DFT results

- Ba-Rh-Cu compound Ba<sub>2</sub>RhCu in P6<sub>3</sub>/mmc: r2SCAN+rVV10 energy cost of exfoliation per unit area (ΔE<sub>exf</sub>) 37.2 meV/Å², E<sub>exf</sub> per atom 154 meV per atom, monolayer DOS at E<sub>F</sub> 0.64 per eV per atom, work function of the layer 2.83 eV, net moment μ<sub>net</sub> of the free-standing layer 0.66 μB per formula unit